DFT results

* orthorhombic VTiGe₂Si₂ (F222, No. 22): DFT-PBE density of states within about 0.2 eV of the Fermi energy 0.366 states/eV per atom